Calculated properties

crystal	space group	system	method	remark	result
Yb/β-Ga2O3 (100) stack	-	-	r2SCAN	-	interface energy -8.21 J/m²
Zr3IrN	Cmcm	193Ir Mössbauer effect	r2SCAN	-	quadrupole splitting (Ir) 5.84 mm/s; field gradient Vzz (Ir) 35.7 ×10²¹ V/m²; field gradient's asymmetry (Ir) 0.62
SrPd(SeO3)2	C2/c	-	r2SCAN	-	rms displacement at 298 K (Sr, a) 0.113 Å; rms displacement at 298 K (Sr, b) 0.107 Å; rms displacement at 298 K (Sr, c) 0.094 Å; rms displacement at 298 K (Pd, a) 0.112 Å; rms displacement at 298 K (Pd, b) 0.081 Å; rms displacement at 298 K (Pd, c) 0.091 Å
MgFe6Ge4	R-3m	-	r²SCAN+SOC	-	magnetic anisotropy constant 0.14 MJ/m³; magnetic anisotropy energy 0.021 meV per magnetic atom
Ag2ScGaSe4	I-4	-	r²SCAN+rVV10	-	rms displacement along one axis at 0 K (Ag) 0.060 Å; rms displacement along one axis at 0 K (Sc) 0.052 Å; rms displacement along one axis at 0 K (Ga) 0.048 Å; rms displacement along one axis at 0 K (Se) 0.050 Å
Pu2(CN2)N2	P-3m1	-	r2SCAN	-	field gradient Vzz (C) -3.80 ×10²¹ V/m²; field gradient's asymmetry (C) 0.01
CrAg3Au12	P4/mmm	-	r²SCAN+SOC	-	magnetic anisotropy constant 0.22 MJ/m³; magnetic anisotropy energy 0.39 meV per magnetic atom
PtCuZn2	P4/mmm	-	r2SCAN	-	field gradient Vzz (Pt) 6.40 ×10²¹ V/m²; field gradient's asymmetry (Pt) 0.00
CaO/Si gate stack	-	-	r2SCAN	a learned potential made the glass; this method failed its lab check	insulator density 2.974 g/cm³; insulator's optical permittivity 3.377
Ba2LaRh	P4/nmm	-	r2SCAN	-	field gradient Vzz (La) 4.83 ×10²¹ V/m²; field gradient's asymmetry (La) 0.00; quadrupole coupling size (La) 24.0 MHz; highest NQR line (La) 5.15 MHz; field gradient Vzz (Rh) 3.50 ×10²¹ V/m²; field gradient's asymmetry (Rh) 0.00
Ba6GeP2	C2/m	-	r²SCAN+rVV10	-	calculated band gap 0.3 eV
Ni3PdO6	R3	-	r²SCAN+U	-	rms displacement along one axis at 298 K (Ni) 0.058 Å; rms displacement along one axis at 298 K (Pd) 0.049 Å; rms displacement along one axis at 298 K (O) 0.067 Å
BaYAuTe3	P21/m	197Au Mössbauer spectrum	r²SCAN+rVV10	-	quadrupole splitting (Au) 0.40 mm/s; field gradient Vzz (Au) 3.47 ×10²¹ V/m²; field gradient's asymmetry (Au) 0.74
La2PtAu3Ga4	P-4m2	-	r2SCAN	-	field gradient Vzz (Pt) 0.20 ×10²¹ V/m²; field gradient's asymmetry (Pt) 0.00
CrZn7	Fm-3m	-	r²SCAN+SOC	-	magnetic anisotropy constant -0.0074 MJ/m³; magnetic anisotropy energy -0.0052 meV per magnetic atom
La2Si2O7	P21/c	holes in the valence band	HSE06+SOC	-	highest power factor over relaxation time (300 K) 7.6 ×10¹⁰ W/(m K² s); highest power factor over relaxation time (600 K) 15 ×10¹⁰ W/(m K² s); highest power factor over relaxation time (900 K) 18 ×10¹⁰ W/(m K² s)